{"compound": "Al2CoNi", "space_group": "No. 123", "method": "DFT-LDA", "magnetic moment [μB/atom]": 0.1}
{"compound": "Cd2HgZnTe4", "space_group": "P3m1", "system": "Bi substituting for Te (next to 3 Hg and 1 Zn), 1 in 16", "method": "r²SCAN", "lattice constant a [Å]": 4.538, "lattice constant c [Å]": 15.13, "mean distance from the doped site to its 4 nearest neighbours [Å]": 2.785, "change in volume per atom [%]": 0.215}
{"compound": "CuGa2InO4", "space_group": "No. 187", "system": "neutral antisite In on the Cu sublattice (In_Cu), 32-atom cell", "method": "GGA-PBEsol", "mean outward shift of the defect site's first shell of neighbours [Å]": 0.227, "largest shift of a host atom [Å]": 0.230}
{"compound": "C5Hf2NbTaTi", "space_group": "No. 44", "method": "GGA-PBE", "remark": "doubtful: it includes the strain energy of another functional's geometry", "formation energy [eV/atom]": -0.9}
{"compound": "HfS2Si2Zr", "space_group": "No. 74", "method": "GGA-PBEsol", "shear modulus (Hill average) [GPa]": 93.70, "Young's modulus (Hill average) [GPa]": 230.6, "highest zone-centre vibration of the computed cell [cm⁻¹]": 426.7, "energy of mixing from ZrSiS and HfSiS in the P4/nmm structure [meV/atom]": 0.305, "Poisson's ratio (Hill average)": 0.230, "longitudinal speed of sound in a polycrystal [km/s]": 6.371}
{"compound": "(11-20)-oriented Cd2SeTe surface", "space_group": "No. 156", "system": "6.8 Å film", "method": "HSE06@PBE", "theoretical smallest direct gap [eV]": 2.318}
{"compound": "(11-20)-oriented AlGaLa2O6 surface", "space_group": "No. 148", "system": "10.8 Å film", "method": "PBE+D3(BJ)", "ionization potential [eV]": 6.2}
{"compound": "(11-20)-oriented AlBi2Ga surface", "space_group": "No. 156", "system": "4.5 Å film", "method": "PBE+D3", "electron affinity [eV]": 3.6}
{"compound": "Si4TiV", "space_group": "No. 22", "method": "SevenNet-0 (machine-learned potential)", "lowest optical phonon at the zone centre (negative if imaginary) [cm⁻¹]": 147.8}
{"compound": "GaAs", "system": "(10-10) film, about 10 Å thick, with N for the outermost As", "method": "HSE06@PBE", "theoretical smallest direct gap [eV]": 0.606}
{"compound": "AsO8PSb2", "space_group": "No. 6", "method": "PBE+D3(BJ)", "volume [Å³/atom]": 14}
{"compound": "AlGaInO6Sc", "space_group": "No. 146", "method": "SevenNet-0 (machine-learned potential)", "shear modulus (Hill average) [GPa]": 63.56, "Young's modulus (Hill average) [GPa]": 164.3, "elastic constant C11 [GPa]": 268.4, "elastic constant C12 [GPa]": 112.1, "elastic constant C13 [GPa]": 62.59, "elastic constant C33 [GPa]": 202.9}
{"compound": "GdYGe2", "space_group": "Amm2", "system": "(010) surface, 4.3 Å film", "method": "GGA-PBEsol", "surface energy [J/m2]": 1.8}
{"compound": "(10-10)-oriented NZr surface", "space_group": "No. 194", "system": "8.3 Å film", "method": "r²SCAN", "density of states within about 0.2 eV of the Fermi level [states/eV per atom]": 0.356}
{"compound": "(11-20)-oriented CdO3Zn2 surface", "space_group": "No. 156", "system": "10.1 Å film", "method": "GGA-PBE", "ionization potential [eV]": 5.7}
{"compound": "CGe5Si3Sn3", "space_group": "No. 156", "system": "Al replacing Ge (Al_Ge) (site 5 of 5), 6.67% Al", "method": "DFT-LDA", "density of states within about 0.4 eV of the Fermi level [states/eV per atom]": 0.096}